We ran MEAM (force field) on L12 CrNi3 (space group Pm-3m) (+1% uniaxial strain along [001]) (remark: without LO-TO splitting) and found that its highest phonon wavenumber at q = 0 (without LO–TO splitting) is 276 cm^-1.
We ran r²SCAN+SOC on NbV₂C (space group Cmcm, #63) and found that its ΔE_f is -0.45 eV per atom.